{"compound": "Zn2SnO4", "space_group": "P4122", "system": "As on O's site, on the 8d site with 3 Zn + 1 Sn neighbours at a mean 2.04 Å, in the growth that favours it most, with chemical potentials relative to the elements of 0 eV for As and -2.62 eV for O", "method": "r²SCAN with HSE06 band edges", "remark": "not checked against measurements", "charge-state +2 formation energy (EF at the VB maximum) [eV]": -0.96}